DFT results

- TiVCr4 (F-43m): HSE Poisson's ratio (Hill average) 0.355, longitudinal speed of sound in a polycrystal 7.214 km/s, transverse speed of sound in a polycrystal 3.421 km/s, elastic Debye temperature 493.9 K
- WVSiGe3 (Amm2): r²SCAN phonon-limited resistivity at 300 K 18 μΩ cm
- CaIn2O4 (P21/m): rMS-RPBEl formation energy -1.8 eV/atom
- Ni3In (Pm-3m), +1.2% [001] uniaxial strain: AM05 density of states within about 0.2 eV of the Fermi level 1.082 states/eV per atom, mean Fermi velocity 2.237 10⁵ m/s, spin polarisation near the Fermi level -47.27 %, largest spin moment on one atom 0.253 μB